Computed values

## m-hafnia, titanium at the hafnium position next to nitrogen at the oxygen position, charge 0, spin 1/2, on the O site with 3 Hf at a mean 2.08 Å, about C1 symmetry, nucleus: O with 3 Hf at 2.13 to 2.22 Å and 1 Ti at 2.29 Å, 2.89 Å from the atom with the most spin
r²SCAN on HSE06 geometries results
remark: this charge is never the stable one; in a test radical the isotropic part was over 25% off the all-electron value
¹⁷O isotropic hyperfine coupling constant: -8.76 MHz
anisotropic ¹⁷O hyperfine coupling constant b (A∥ = a + 2b): -3.38 MHz